Calculated properties

| Compound | Symmetry | Theory | Remark | Energy of mixing from LaLuO3 and LaScO3 in the P21/m structure [meV/atom] |
|---|---|---|---|---|
| La2LuScO6 | Pm | DFT (PBEsol) | doubtful: the cell and its end members may not have kept one structure | 24.09 |